Calculated properties

r²SCAN+SOC predicts that substitutional Na on the Nb site in NbIr (P4/mmm, tetragonal) (substitution level 1/16) has a substitution energy E<sub>sub</sub> of 2.9 eV.
r2SCAN gives a neutral Ga vacancy (next to 2 Cu and 3 Ga) in SrCuGa<sub>6</sub> (P4/mmm, tetragonal) (simulation box of 32 atoms) a mean radial displacement of the defect's first coordination shell (positive outward) of -0.078 Å and a displacement d<sub>max</sub> of the most displaced host atom of 0.203 Å.
rVV10 predicts that P substituting for Se in Sn2PtSe6 (P-31m) (1 in 18) (remark: doubtful) has a total magnetic moment per cell of 0.168 μB and a largest on-site spin moment of 0.026 μB.
rVV10 gives a 2D sheet of Y<sub>2</sub>OBr<sub>2</sub> (C2/m, monoclinic) (1-layer slab) an E<sub>f</sub> of -2.4 eV atom⁻¹.
rMS-RPBEl gives YScAl<sub>2</sub>O<sub>6</sub> (Pmn2<sub>1</sub>, orthorhombic) (remark: doubtful) a CBM effective mass of 5.62 mₑ.
r²SCAN+D3(BJ)-ATM gives MgBiO<sub>3</sub> (R-3, rhombohedral) a volume per atom of 13 Å³ per atom.
r²SCAN+D3(BJ) gives HgGaTeI (P3m1, trigonal) a bulk modulus of 22 GPa.
r²SCAN+SOC predicts that LaYInGa (F-43m, cubic) has an E<sub>f</sub> of -0.6 eV atom⁻¹.
r2SCAN predicts that a neutral Nb vacancy in TiNbGe (P-62m, hexagonal) (simulation box of 27 atoms) has a mean radial displacement of the defect's first coordination shell (positive outward) of -0.040 Å and a displacement d<sub>max</sub> of the most displaced host atom of 0.106 Å.
PET-OMat-S (machine-learned potential) gives Sc substituting for In in Ni3InN (Pm-3m) (1 in 8) a substitution energy E<sub>sub</sub> of -1.0 eV.
OFR2 gives hafnium disilicide (C2/c, monoclinic) a density of states within about 0.4 eV of the Fermi energy of 0.262 states/eV per atom.
PET-OMAD-S (machine-learned potential) predicts that WRh<sub>2</sub>Cu(100) (I4/mmm, tetragonal) (7.7 Å thick) has a surface energy per unit area of 2.7 J m-2.